- wurtzite AlN (P6<sub>3</sub>mc), Zr–vacancy defect pair (Zr<sub>Al</sub>–V<sub>N</sub>), charge +1, spin 1/2, about Cs symmetry, nucleus: Al with 3 N at 1.86 to 1.90 Å, 2.91 Å from the atom with the most spin: DD-PBE0 on HSE06 geometries quadrupole coupling eQVzz/h of ²⁷Al 11.8 MHz, net spin on the atom (in its Voronoi cell) 0.144 electrons